Calculated properties

Fe₄BP (space group P4/mcc) by DFT (r2SCAN) => largest atomic moment 2.49 μB, magnetisation 1.80 T, size of the spin polarisation at Fermi level 35 %, lead of parallel spins over the best other order 72 meV per magnetic atom
rhombohedral double perovskite Ba₂LaIrO₆ by DFT (r2SCAN) => largest atomic moment 0.87 μB, magnetisation 0.15 T, size of the spin polarisation at Fermi level 100 %, lead of parallel spins over the best other order 23 meV per magnetic atom
B2 MnZn (space group Pm-3m) by DFT (r2SCAN) => largest atomic moment 3.82 μB, magnetisation 0.00 T, size of the spin polarisation at Fermi level 0.0 %, lead of parallel spins over the best other order -26.7 meV per magnetic atom; vs lab value: Mn0.50Zn0.50 (alloy, β1, CsCl type, Pm-3m): ordered moment = 3.4 μB (for Mn, canted, total Mn moment, neutron diffraction)
Tl2MoCl6 (space group I4/mmm) by r2SCAN+U => largest atomic moment 1.43 μB, magnetisation 0.00 T, lead of parallel spins over the best other order -4 meV per magnetic atom